First-principles data

two-atom system of uncharged S and Kr in free space, lowest electronic state found, relative to the separate atoms
functional: scalar-relativistic LDA
remark: not checked against measurements
potential energy of interaction with the atoms 3 Å apart: -0.124 eV
potential energy of interaction with the atoms 3.25 Å apart: -0.116 eV

m-phase Hf<sub>0.5</sub>Zr<sub>0.5</sub>O<sub>2</sub> (P21/c), Y dopant at 6.25% of cation sites, O vacancies at 1.56% (charge-compensating) and 1.56% (uncompensated) of O sites, stress-free, one quasi-random Hf15Zr15Y2O62 cell
functional: r2SCAN+rVV10
remark: only r2SCAN+rVV10 found the lowest electronic state
density (ρ): 7.724 g/cc

I atom adsorbed on the Co/Si-terminated (100) surface of CoSi
functional: rev-vdW-DF2
remark: this method missed its lab check
E<sub>ads</sub> (negative if bound): -2.70 eV
formation energy with HI(g) and H<sub>2</sub>(g) as reference states: -1.58 eV

H-passivated Si(001)-(2×1), reaction Ge2H6(g) + H* → GeH3* + GeH4(g) (exchange with a surface group; the molecule's Ge atom gives one of its own H atoms to the leaving group, and takes the surface's) at a surface Ge atom next to Ge, 2.36 nm² cell
functional: rev-vdW-DF2//r2SCAN+rVV10
remark: not checked against measurements
forward reaction barrier from the adsorbed state: 1.44 eV
energy of the transition state above the separated reactants: 1.10 eV
reverse barrier height with respect to the products in their adsorbed state: 1.59 eV
effective energy barrier including the desorption step (largest climb from any state to any later state): 1.44 eV

Ga<sub>2</sub>O<sub>3</sub> (amorphous), O atom (neighbours Ga at 1.78 Å (which has 4 O), Ga at 1.78 Å (4 O); 3.63 Å from the defect) at an O vacancy (charge 0; the missing O was bonded to 3 Ga; nearest metals Ga at 1.3 Å, Ga at 1.7 Å, Ga at 2.4 Å, Ga at 3.3 Å and Ga at 3.7 Å)
functional: HSE06 on r2SCAN geometries
remark: such values missed their lab check; a learned potential made the glass
oxygen-17 quadrupolar coupling C_Q: -4.89 MHz
asymmetry η<sub>Q</sub> of the quadrupole coupling tensor: 0.83

diamond-structure Si (Fd-3m) in which B replaces 0.463% of the atoms (N_B = 2.3×10²⁰ cm⁻³), periodic array of neutral dopants, at the undoped r2SCAN lattice, no spin-orbit coupling
functional: DFT-r2SCAN
remark: not checked against measurements
change in VBM energy due to doping, with the host atom cores as reference: 0.030 eV
valence-band-edge spectral weight after doping: 99 %
projection of the VBM state onto B: 0.9 %
conduction-band shift ΔE<sub>c</sub> relative to the undoped crystal, aligned at the host cores: 0.021 eV
CBM spectral weight: 100 %
CBM weight on B: 0.1 %

bare Al(111) slab, surface Al atom (bonded to 6 Al, and to F of the adsorbate; 0.4 Å above the adsorbate-free surface's top heavy atom) beside reacted CF2 (split into CF (on Al) and F (on Al)), coverage 0.91 per nm²
functional: r2SCAN on r2SCAN+rVV10 geometries
remark: other products may be lower
Q<sub>Bader</sub> of Al (ground state): 1.03 e
Al Bader charge (core-hole state, incl. hole charge): -0.20 e

reaction MoH2Cp2(g) + 2 SiH2I2(g) → MoSi2(s) + CpH(g) + 5/2 C2H2(g) + 5/2 H2(g) + 4 I(g)
functional: rev-vdW-DF2
remark: this method missed its lab check, putting depositions too far uphill
reaction energy from total electronic energies: 10.83 eV
ΔG<sub>rxn</sub> (200 °C, each gas at 1 bar): 6.42 eV
ΔG<sub>rxn</sub> (300 °C, each gas at 1 bar): 5.54 eV
ΔG<sub>rxn</sub> (400 °C, each gas at 1 bar): 4.67 eV

wurtzite GaN with Sc on 33.3% of the cation sites, (0001) film at -2% biaxial strain, one quasi-random Ga32Sc16N48 cell, uniform polarization reversal through the layered hexagonal structure
functional: DFT (LDA)
remark: not checked against measurements
ΔE<sub>sw</sub> (switching barrier): 442.7 meV per formula unit
reaction energy of polarization switching, E<sub>final</sub> − E<sub>initial</sub>, without dopant rearrangement: 0.6 meV per formula unit

the gas-phase dissociation AsH2(OEt)⁻ → AsH2 + OEt⁻
functional: ωB97M-V//ωB97X-D3(BJ)
remark: not checked against measurements; the ion is at best metastable
dissociation energy D_0: 0.84 eV

amorphous In-Ga-Zn-O (In:Ga:Zn = 1:1:2), In atom (bonded to 6 O; 3.99 Å from the defect) at interstitial H (charge -1; as H on metal; nearest metals Ga at 1.6 Å, Zn at 1.9 Å, Zn at 2.3 Å, In at 3.0 Å and Zn at 3.2 Å)
functional: LAK on r2SCAN geometries
remark: such values missed their lab check, which had only other elements; a learned potential made the glass; usually not the lowest form at this charge; includes a lasting rearrangement of the glass; the sign means little, as η is near 1
indium-115 quadrupolar coupling C_Q: 221 MHz

gas-phase dissociation OSiMe3 → Si(O)Me2 + CH3, parent molecule: trimethylsiloxyl radical
functional: ωB97M-V//ωB97X-D3(BJ)
remark: not checked against measurements
ΔE<sub>diss</sub>(0 K): 1.11 eV

gas-phase ligand-exchange reaction MoO<sub>2</sub>F<sub>2</sub> + BH<sub>3</sub> → MoH(O)<sub>2</sub>F + BH<sub>2</sub>F
functional: ωB97X-D3(BJ)
reacting Mo-F bond length in reactant 1: 1.84 Å
Mo-F Mayer BO (reacting bond, reactant 1): 0.82
Hirshfeld charge of Mo in the first reactant: 1.10 e
internuclear distance of the reacting B–H bond in the second reactant: 1.20 Å
MBO(B–H) for the reacting bond in the second reactant: 0.98
q<sub>Hirshfeld</sub>(B) in reactant 2: 0.18 e

reaction MeCpH* → (MeCp)* + H* on Ru(0001), MeCpH: 1-methylcyclopentadiene
functional: RPBE//rev-vdW-DF2
activation barrier relative to the adsorbed reactant: 0.31 eV
transition-state energy relative to the gas-phase reactant: -0.37 eV

monoclinic AuAl (P2<sub>1</sub>/m, #11), migration of a lattice Al atom into a neighboring V_Al site, 2.99 Å jump with fractional vector 0.16, -0.5, 0.36, from the 2e Al site whose nearest neighbor is Au at 2.61 Å to an equivalent one, cell with β = 92°
functional: LAK + a wind-force scattering model
remark: the same calculation in r2SCAN missed its lab check
wind effective charge–resistivity product K for current along the hop direction (negative if the atom is pushed with the electrons): -91 micro-ohm cm

gaseous Si(NMe2)(OMe), name: (dimethylamido)(methoxo)silicon
functional: ωB97X-D3(BJ)
E<sub>ZPE</sub>: 3.440 eV

gaseous WF5(NHMe), name: pentafluoro(methylamido)tungsten
functional: ωB97X-D3(BJ)
E<sub>ZPE</sub>: 1.830 eV

the aqueous cleavage of the Ge-N bond of Ge(OH)3-NHGe(OH)3 (a cluster model of the oxidised surface of a nitride of Ge) by OH⁻, 3 further explicit waters, etchant at 1 mol/L, associative path
functional: r2SCAN-D4/SMD//B3LYP-D4
remark: this method missed its lab check
Gibbs free energy of the third intermediate (adduct) relative to the separated reactants at 25 °C: -20.3 kJ mol⁻¹
relative free energy of the product complex (PC) at 25 °C, with the sum of the isolated reactants set to zero: -48.1 kJ mol⁻¹

ZB GaAs, H–Si complex (H<sub>i</sub>–Si<sub>Ga</sub>), charge 0, atom: As with 3 Ga at 2.46 Å and 1 Si at 2.80 Å, 2.8 Å from the defect
functional: PBEsol ΔSCF on r2SCAN geometries
remark: such values missed their lab check; one k-point can split like atoms by about 0.3 eV
As 3d core-level shift relative to the perfect crystal: -0.26 eV

SiClF<sub>3</sub>* → SiClF<sub>2</sub>* + F* on Ru/Si-terminated RuSi(110) with the CsCl structure
functional: optB88-vdW//rev-vdW-DF2
remark: the same calculation in rev-vdW-DF2 missed its lab check; the saddle is mainly another motion than the bond's breaking
activation barrier relative to the adsorbed reactant: 0.89 eV
transition-state energy relative to the gas-phase reactant: 0.54 eV

Ir(111), with a quarter layer of O in fcc hollows (2×2), etch step *Ir + *OH + HF(g) → *Ir-F + H2O(g) (HF turning OH into H2O; once the site has reacted with 1 HF), 1.02 nm² cell
functional: rev-vdW-DF2//r2SCAN+rVV10
remark: not checked against measurements
E<sub>ads</sub> of the reactant prior to reaction (more negative = stronger binding): -0.34 eV
ΔE (separated reactants → separated products): 0.23 eV
energy change from the separated reactants to the products as adsorbed, desorption not included: -1.02 eV
energy to desorb the gaseous product: 1.24 eV

BH<sub>2</sub> adsorbate on Mo(111)
functional: rev-vdW-DF2
remark: this method missed its lab check
formation energy with BH<sub>3</sub>(g) and H<sub>2</sub>(g) as reference states: -2.52 eV

cubic TiC (Fm-3m, #225), substitutional Cu on the C site (Cu<sub>C</sub>)
functional: RPBE on r2SCAN geometries
remark: not checked against measurements
solution energy of Cu relative to bulk Cu and diamond: 3.15 eV

reaction Al(CH3CH(CH3)O)(N(CH3)2)* → Al(N(CH3)2)* + CH3CH(CH3)O* on Al-terminated Al3Ti(110)
functional: RPBE//rev-vdW-DF2
remark: this method puts whole depositions too far uphill
reaction energy relative to isolated adsorbed species, without coadsorbate interactions: 0.67 eV

amorphous In-Ga-Zn-O (In:Ga:Zn = 1:2:1), O atom (bonded to 3 Ga; 3.97 Å from the defect) at interstitial H (charge -1; as H on metal; nearest metals Zn at 1.5 Å, Ga at 2.1 Å, In at 3.3 Å, Zn at 3.4 Å and Ga at 3.5 Å)
functional: LAK on r2SCAN geometries
remark: such values missed their lab check; a learned potential made the glass; usually not the lowest form at this charge; includes a lasting rearrangement of the glass
oxygen-17 quadrupolar coupling C_Q: 5.43 MHz

TiSi (Pnma), Al on Ti's site
functional: DFT-PBEsol
remark: not checked against measurements
formation energy relative to the most stable Al site in the extreme Ti-rich limit, where a native defect has zero formation energy: 4.55 eV
formation energy relative to the most stable Al site in the extreme Si-rich limit, where a native defect has zero formation energy: 0.00 eV
formation energy relative to the most stable Al site, at the midpoint of the chemical potential range: 1.22 eV

Au substituted at the Zr position in non-crystalline Zr<sub>61</sub>Ni<sub>39</sub>, mean over sites
functional: RPBE on r2SCAN geometries
remark: not checked against measurements; a learned potential made the glass; only 1 site gave a value; sites were chosen for an easy hop of the host's atom
E<sub>m</sub> into a neighbouring V_Zr: 1.32 eV

gas-phase reaction BiH2(NiPr2) → BiH2(NHiPr) + propene
functional: transition-state theory on CCSD(T)//PBE0-D3(BJ)
remark: not checked against measurements
log10(k∞/s⁻¹) at 200 °C: -14.0
log10(k∞/s⁻¹) at 300 °C: -9.1
log10(k∞/s⁻¹) at 400 °C: -5.7

ZnO (P63mc) with Ga on 2.78% of the Zn sites (1.2×10²¹ cm⁻³), periodic array of neutral dopants, at the undoped r2SCAN lattice, no spin-orbit coupling
functional: DFT-r2SCAN
remark: not checked against measurements
penetration of the Fermi level into the conduction band: 1.218 eV

polar orthorhombic (Pca21) Hf0.5Zr0.5O2 with In on 12.5% of the cation sites and compensating vacancies on 3.12% of the O sites, stress-free, one quasi-random Hf14Zr14In4O62 cell, uniform polarization reversal with the polar and spacer layers swapping roles
functional: DFT (LDA)
remark: the same calculation in r2SCAN+rVV10 missed its lab check; real films switch at far lower fields
intrinsic coercive field for forward switching, from the steepest slope of the energy path: 7.6 MV/cm
intrinsic coercive field from max. dE/dP along the path, backward switching: 4.2 MV/cm

one Pd atom on free-standing graphene with a single C vacancy, at 4% biaxial tension, where it lands
functional: r2SCAN+rVV10
atoms-in-molecules (AIM) charge on Pd: 0.43 e
local magnetic moment on the Pd atom from Hirshfeld partitioning: 0.00 μB
net spin moment: 0 μB
minimum Pd–C separation: 1.93 Å

diamond cubic Si (Fd-3m, #227), vacancy–Sb complex (V<sub>Si</sub>–Sb<sub>Si</sub>), charge 0, spin 1/2, about Cs symmetry, nucleus: Si with 3 Si at 2.36 to 2.50 Å, 3.67 Å from the atom with the most spin, mean of 2 alike
functional: PBEsol on HSE06 geometries
remark: the ground state is unsure; the isotropic part lacks core polarization
isotropic part of the ²⁹Si hyperfine tensor: -17.6 MHz
²⁹Si dipolar hyperfine coupling T (A∥ = a<sub>iso</sub> + 2T): -1.45 MHz